compound, system, functional, theoretical Eg (direct) [eV]
Zn2PI, two-dimensional (2D) nanosheet, GLLB-SC, 2.244